- HF adsorbed on α-cristobalite SiO2(101) with 4.9 Si-H per nm², coverage 0.61 per nm², intact: RPA@PBEsol//r2SCAN+rVV10 (remark: not checked against measurements) ΔE_ads (negative means binding) -0.22 eV
- adsorbed TiCl4 on bare Ru(0001), molecular adsorption, coverage 0.99 nm⁻²: rev-vdW-DF2 (remark: the same calculation in r2SCAN+rVV10 missed its lab check) ΔE_ads (negative means binding) -3.04 eV
- SiH2(NMe2)2 adsorbed on Si(100)-(2×1), with one Cl on each dimer atom, molecular adsorption, coverage 0.85 nm⁻²: rev-vdW-DF2//r2SCAN+rVV10 (remark: not checked against measurements) ΔE_ads (negative means binding) -0.37 eV
- HfF4 adsorbed on amorphous Si3N4 (NH2: 4.3 nm⁻², NH: 4.3 nm⁻²), molecular adsorption, coverage 0.86 nm⁻²: RPBE-D3//r2SCAN+rVV10 (remark: not checked against measurements; one small patch, and a learned potential made the glass; the surface is metastable, as it has a lower form) ΔE_ads (negative means binding) -1.74 eV
- SiH2I2 on the hydroxylated (001) facet of anatase-phase TiO2 carrying 4.7 terminal OH groups per nm², molecular adsorption, coverage 0.78 nm⁻²: rev-vdW-DF2//r2SCAN+rVV10 (remark: not checked against measurements; the real surface's reconstruction is left out; at best metastable, as a reacted form is lower in r2SCAN+rVV10) ΔE_ads (negative means binding) -0.49 eV
- MoCl5 adsorbed on Mo(110) precovered with 8.0 Cl per nm², 1.12 nm² cell: r2SCAN+rVV10//rev-vdW-DF2 (remark: the same calculation in rev-vdW-DF2 missed its lab check on clean surfaces; the layer rearranges into a higher form than its reference, and a lower one may exist; an adsorbed state may be short-lived) binding energy to the surface (negative if bound) -1.60 eV
- AlCl3 adsorbed on hydroxylated monoclinic HfO2(-111), with 2.3 terminal OH and 2.3 bridging OH per nm², coverage 0.76 per nm², intact: RPA+rSE@PBEsol//r2SCAN+rVV10 (remark: not checked against measurements; counts from the monomer, though the vapour can be largely dimers) ΔE_ads (negative means binding) -3.18 eV
- AlCl on hydroxylated α-Al2O3(0001) with 15.3 bridging OH per nm², molecular adsorption, coverage 0.73 nm⁻²: rev-vdW-DF2//r2SCAN+rVV10 (remark: not checked against measurements; partly dissociated, with a bond stretched by over 18%) ΔE_ads (negative means binding) -1.12 eV
- SiPh(OMe)3 adsorbed on TiN(111), with a full layer of O in the places of the next N, molecular adsorption, coverage 0.68 nm⁻²: rev-vdW-DF2 (remark: not checked against measurements; an idealized termination; a bond of the surface opens) ΔE_ads (negative means binding) -1.40 eV
- dicobalt hexacarbonyl tert-butylacetylene adsorbed on bare RuAl(110), molecular adsorption, coverage 1.00 nm⁻²: r2SCAN+rVV10 (remark: this method missed its lab check; at best metastable, as a reacted form is lower in r2SCAN+rVV10) ΔE_ads (negative means binding) -4.23 eV